First-principles data

CuAl2 (space group I4/mcm), Li migration by the vacancy mechanism, on Al's site, paired with a vacancy of Al, rich limits set by the pure elements or spontaneous vacancies, ignoring other compounds / optB86b-vdW on r2SCAN geometries (remark: the same calculation in r2SCAN missed its lab check; an upper bound; diffusion in real samples may be far faster) / diffusion activation energy at the equilibrium vacancy concentration under Cu-rich conditions 1.59 eV / diffusion activation energy at the equilibrium vacancy concentration under Al-rich conditions 1.83 eV
MoC (space group P-6m2), Cu migration by the vacancy mechanism, on Mo's site, paired with a vacancy of Mo, rich limits set by the pure elements or spontaneous vacancies, ignoring other compounds / PBEsol on r2SCAN geometries (remark: the same calculation in r2SCAN missed its lab check; diffusion in real samples may be far faster) / diffusion activation energy at the equilibrium vacancy concentration under Mo-rich conditions 8.72 eV / diffusion activation energy at the equilibrium vacancy concentration under C-rich conditions 8.27 eV